formula; space group; case; functional; remark; result
a-SiO₂ (4.1 OH/nm²); -; "etch step (*O)2SiF2 + H(g) → (*O)SiF2• + *OH (H• breaking the Si-O back bond, from the O side; once the site has reacted with 1 HF), at a site with one Si that starts bonded to F at 1.57, F at 1.58, O at 1.60 and O at 1.61 Å, whose 1.61 Å bond breaks, 1.45 nm² cell"; HSE06-D3(BJ)//r2SCAN+rVV10; "one patch of a glass that a learned potential made; one site of one small amorphous model; the surface is metastable, as it has a lower form"; "theoretical electronic gap of the starting thin slab model, counting surface states 7.42 eV; highest occupied level of the slab relative to the vacuum level before reaction -8.96 eV; E_LUMO − E_vac of the slab before reaction -1.54 eV; theoretical HOMO–LUMO gap of the thin slab at the transition state, including surface states 3.07 eV; theoretical HOMO–LUMO gap of the thin slab with the reaction products adsorbed, including surface states 3.38 eV"
titanium monosilicide; Pnma; freestanding (001) thin film (t = 0.5 nm), 8 atomic layers, both faces Si/Ti-terminated and cut 1.13 Å above the next Si/Ti layer, 300 K, current along [100]; r2SCAN meta-GGA; not checked against measurements; "Sharvin conductance per width G_Sh/W at a Fermi-level offset of -0.2 eV 1.81 G₀/nm; Sharvin conductance per width G_Sh/W at a Fermi-level offset of -0.1 eV 2.24 G₀/nm; Sharvin conductance per width G_Sh/W at a Fermi-level offset of +0.1 eV 2.81 G₀/nm; Sharvin conductance per width G_Sh/W at a Fermi-level offset of +0.2 eV 2.89 G₀/nm"
wz-GaN:Ca,Si with 25% Ca and 25% Si as percentages of all cation sites; -; stress-free, one quasi-random Ga24Ca12Si12N48 cell, single domain; r2SCAN meta-GGA; not checked against measurements; "stress-form piezoelectric constant (e33) 1.20 C/m²; stress-form piezoelectric constant (e31) -0.33 C/m²; stress-form piezoelectric constant (e15) -0.20 C/m²; effective piezoelectric stress coefficient e31,f of a clamped film -0.81 C/m²"
slab model of the tetragonal ZrO₂ (101) surface (P42/nmc, free-standing, 6 cation layers); -; indexed on a 3.6 × 3.6 × 5.2 Å cell, bare, doped with 1 Ti for Zr per 45 Å² cell, dopants in the middle layers; r2SCAN+rVV10; "not checked against measurements; the k-mesh can miss a band edge"; "ionization potential (IP) at the face with the higher vacuum level 7.14 eV; ionization potential (IP) at the face with the lower vacuum level 7.11 eV; E_EA on the high-vacuum-level side of the film 3.60 eV; EA (lower-vacuum-level face) 3.58 eV; theoretical band-gap energy (counting any surface states) 3.54 eV"
amorphous InGaZnO4 of low density (5.24 g/cm³); -; "O atom (bonded to 2 In and 1 Zn; 3.17 Å from the defect) at an O vacancy (charge 0; the missing O was bonded to 1 In, 1 Ga and 1 Zn; nearest metals In at 1.4 Å, Ga at 1.4 Å, Zn at 2.6 Å, Zn at 3.4 Å and Zn at 3.5 Å)"; LAK on r2SCAN geometries; "such values missed their lab check; a learned potential made the glass; the sign means little, as η is near 1"; ¹⁷O quadrupolar coupling constant C_Q 5.02 MHz
silicon-I; -; Cᵢ-Cᵢ complex, charge -1, spin 1/2, about Cs symmetry, nucleus: Si with 1 C at 1.79 Å and 3 Si at 2.33 to 2.38 Å, 1.79 Å from the atom with the most spin; DD-PBE0 on HSE06 geometries; -; Voronoi atomic spin population ρ 0.019 electrons
gaseous Ru(allyl)I(CO); -; name: (allyl)(carbonyl)iodoruthenium; binary-encounter-Bethe (BEB) theory on Hartree-Fock orbitals with an ωB97M-V threshold; "not checked against measurements; Hartree-Fock's electronic state may differ from DFT's"; "electron collisional ionisation rate coefficient in a Maxwellian plasma with kT_e = 2 eV 9.9e-16 m³/s; electron collisional ionisation rate coefficient in a Maxwellian plasma with kT_e = 3 eV 6.3e-15 m³/s; electron collisional ionisation rate coefficient in a Maxwellian plasma with kT_e = 5 eV 3.4e-14 m³/s; electron collisional ionisation rate coefficient in a Maxwellian plasma with kT_e = 10 eV 1.5e-13 m³/s"
gas-phase dissociative electron attachment e⁻ + In(O)Me → InO⁻ + CH3; -; -; r2SCAN-D4//ωB97X-D3(BJ); not checked against measurements; thermochemical onset at 0 K -0.09 eV